Calculated properties

[HSE06] Sc4Au3In (No. 166), neutral V_Au center (14-fold site), 32-atom cell, from the pure elements (remark: doubtful: it includes the strain energy of another functional's geometry): formation energy = 2.28 eV